Simulation summary

Calculations on a 2D sheet of Hf$_{2}$ZrTiTe$_{8}$ in No. 12 (layer count 1) with N12 yield a vacuum work function of 4.55 eV.

Calculations on a (11$\bar{2}$0) slab of Hf$_{4}$C$_{2}$AsTe in No. 187 (8.6 Å slab) with rev-vdW-DF2 yield a vacuum work function of 4.19 eV.

Calculations on a (101)-cut slab of V$_{5}$W$_{4}$Ru (~9 Å thick ({510} of the parent cubic lattice), outermost V replaced by Ta) with PBEsol yield a vacuum work function of 3.94 eV.

With r2SCAN+SOC, we obtain for a (100) slab of LuCuAs$_{2}$ in No. 129 (7.6 Å slab) a vacuum work function of 4.18 eV.

With HSE06, we obtain for the (10-10) surface of Y3ZnGa2 in P-3m1 (12.9 Å film) a vacuum work function of 3.31 eV.

With r2SCAN, we obtain for a (10$\bar{1}$0) slab of CoPt$_{2}$Ni$_{3}$ in No. 164 (9.1 Å slab) a vacuum work function of 4.91 eV.

With r2SCAN, we obtain for a (001) slab of Sr$_{2}$TcO$_{4}$ in No. 139 (6.4 Å slab) a vacuum work function of 1.93 eV.

Calculations on a (111) slab of Mg$_{2}$Sc$_{6}$N in No. 225 (15.7 Å slab) with PBEsol yield a vacuum work function of 3.99 eV.

Calculations on a (110) slab of Pt$_{5}$Ge$_{2}$ in No. 15 (9.9 Å slab) with HISS yield a vacuum work function of 5.39 eV.

With r2SCAN, we obtain for a (100) slab of V$_{4}$Pd in No. 69 (10.7 Å slab) a vacuum work function of 3.93 eV.

Calculations on a (101) slab of Y$_{3}$Rh$_{2}$Ag in No. 123 (9.7 Å slab) with PBEsol yield a vacuum work function of 3.44 eV.

Calculations on a (110) slab of Pd$_{5}$Zn$_{4}$Al in No. 123 (6.6 Å slab) with HSE12s yield a vacuum work function of 4.64 eV.